Compound	Symmetry	Case	Functional	Remark	Result	experiment
CaV₂O₅ (calcium vanadium oxide)	Pmmn, orthorhombic	-	HSE06	-	phonon mean-free-path at a normalised accumulated thermal conductivity of 0.5 at room temperature (Peierls–Boltzmann equation, HSE06) 10.0 nm; four-phonon scattering fraction for heat-carrying phonons at room temperature (BTE, HSE06) 8.6 %	-
V₇(PO₄)₆	P1̄, triclinic	-	r²SCAN	the magnetic order is undecided	largest local moment 1.98 μ_B	-
Rb₂Nb₃Cl₉ (rubidium niobium chloride)	C2/m, monoclinic	-	a photodiode's simulation (drift-diffusion, with HSE06's gap and AMSET on r²SCAN's bands)	-	photodetector bandwidth 0.01 GHz; bandwidth × quantum efficiency 0.01 GHz; J_sat 0.7 A/cm²; quantum efficiency at a wavelength of 355 nm 94 %	-
ZrGe₂O₆	P3̄1m, trigonal	-	r²SCAN	-	max. principal κ_L (300 K, BTE, r2SCAN) 17.75 W m⁻¹ K⁻¹	-
Zr2CuSi2	C2/m	(31-1) surface	r²SCAN	-	γ_surf 1.9 J m⁻²	-
rocksalt ScSe	Fm3̄m, cubic	-	r²SCAN	-	ρ(300 K) 56 uOhm cm	-
Fe₁₃Si₂ (iron silicide)	P1̄, triclinic	(032) facet	r²SCAN	-	E_vac − E_F 4.7 eV	-
In₂MoO₆ (indium molybdenum oxide)	P4₂/mnm, tetragonal	-	phonons at Γ and the response to a field (r²SCAN)	-	low-frequency dielectric constant used as input to AMSET 39.1; effective polar optical phonon energy 74 meV	-
half-Heusler TaRuSb	-	-	DD-r²SCANH with spin-orbit coupling	-	computed energy gap 1.1 eV	-
Ti3PdC2	P63/mmc	-	r²SCAN	the magnetic order is undecided	total magnetic moment per atom 0.1 μ_B/atom	-
Cs6Ni5F16	Cmce	-	r²SCAN	-	formation energy -2.6 eV per atom	-
Pd-Au compound PdAu₃	I4/mmm, tetragonal	-	r²SCAN+rVV10	-	modulus of elasticity in shear 32 GPa; Young's modulus of elasticity 91 GPa	-
Cr-Ru compound CrRu₃	P6₃/mmc, hexagonal	-	r²SCAN	-	incompressibility 243 GPa	-
Mg₂(BO₃)F	Pnma, orthorhombic	-	HSE06	-	computed energy gap 6.5 eV	-
CsAsTeO₆	P312, trigonal	-	HSE06	-	total magnetic moment per atom 0.0 μ_B/atom	-
zincblende CdTe	-	-	r²SCAN	-	D_calc 5.66 g/cc; E_hull (compound itself excluded from the hull) -336 meV per atom; crystal binding energy relative to isolated atoms 2.24 eV per atom	density 5.85 g/cm³ (300 K), cohesive energy 97 kcal/mol
Cd₃TeS₂	Fdd2, orthorhombic	-	strained cells' stresses (r²SCAN+rVV10)	-	longitudinal modulus M passed to AMSET 75 GPa	-
chalcopyrite CuAlTe₂	-	-	HSE06	-	computed smallest direct band-gap energy E_g,dir 2.27 eV	band gap 2.06 eV (approximate)
Nb2OsB2	P4/mnc	(101) surface	r²SCAN	-	γ_surf 2.7 J m⁻²	-
CaAgPO4	Cmcm	-	HSE06	-	computed energy gap 3.8 eV	-
KTl₃Se₂ (potassium thallium selenide)	C2/m, monoclinic	-	HSE06	-	formation energy -0.6 eV per atom	-
C15 ZrZn2	Fd-3m	(211) surface	r²SCAN	-	γ_surf 1.7 J m⁻²	-
Tm₂Ta₂C₃ (thulium tantalum carbide)	C2/m, monoclinic	-	r²SCAN	-	D_calc 11.69 g/cc; E_hull (compound itself excluded from the hull) -4 meV per atom; density of states at the Fermi energy 0.41 per eV per atom	-
Bi3InTe4	Pm	-	Meep, on r²SCAN+rVV10	-	extinction ratio of the wire grid at 193 nm 13.4 dB; transmittance of the wire-grid polariser at a wavelength of 193 nm 24 %	-
AlSiCN	Pca2₁, orthorhombic	temperature: 300	r²SCAN	-	κ_L along c at room temperature (r2SCAN-BTE) 232.33 W m⁻¹ K⁻¹; r2SCAN gain in phonon thermal conductivity at room temperature with all elements monoisotopic 2.54 %	-
Sr₂Ir₂Ge (strontium iridium germanide)	C2/c, monoclinic	-	r²SCAN	-	transport spin polarization (negative if minority spins dominate) 0.00 %; ω_p,min over all directions 1.11 eV; maximum plasma frequency over all directions 2.55 eV; ρλ product 63.7 10⁻¹⁶ Ω m²; best-axis ρλ product 33.6 10⁻¹⁶ Ω m²; worst-axis ρλ product 141.7 10⁻¹⁶ Ω m²	-
Nb₄SiC₃	P6₃/mmc, hexagonal	-	r²SCAN	-	formation energy -0.6 eV per atom	-
ScTiO (scandium titanium oxide)	P3̄m1, trigonal	(101̄1) facet	r²SCAN	-	E_vac − E_F 3.5 eV	-
B2 ScAl	-	-	r²SCAN, with independent particles	-	extinction coefficient k of the film at 248 nm 1.78; Re(ñ) of the film at 248 nm 1.56	-
Zn3O(SO4)2	P21/m	-	HSE06	-	computed smallest direct band-gap energy E_g,dir 5.63 eV	-
TbCuAs₂ (terbium copper arsenide)	P4/nmm, tetragonal	-	r²SCAN	-	formation energy -1.0 eV per atom	-
Ni2V4O9	Cc	-	HSE06	-	high-frequency relative permittivity 6.09; lowest zone-center optical phonon frequency 105 cm⁻¹; ω_max(Γ) with LO–TO splitting 835 cm⁻¹; maximum principal-axis Born charge Z* for V 6.60 e; maximum principal refractive index n_max 2.52	-